Computed values

Formula & Functional & Remark & Energy change of the surface reaction, each species adsorbed on its own [eV] \\
\hline
the reaction CCHC(C)CHO* → CCHC(C)CO* + H* on Ru(10-11) & r²SCAN+rVV10//rev-vdW-DF2 & not checked against measurements & 0.04 \\